First-principles data

Within HSE06, Mg4Ag5Bi(110) (P4/mmm) (t_film = 7.1 Å) (remark: doubtful: it includes the strain energy of another functional's geometry) is found to have a surface energy per unit area of 0.69 J/m².
RbCuC2(110) (P4/mmm) (t_film = 9.5 Å) was studied in HSE06, where its surface energy per unit area equals 0.14 J/m².